Computed values

| compound | case | functional | remark | adsorption energy, defined as E(adsorbate/surface) − E(surface) − E(free adsorbate) [eV] |
|---|---|---|---|---|
| N2H4 on Si-CH3-terminated α-cristobalite SiO2(101) (4.9 Si-CH3 per nm²) | molecular adsorption, coverage 0.61 nm⁻² | HSE06-D3//r²SCAN+rVV10 | not checked against measurements | -0.36 |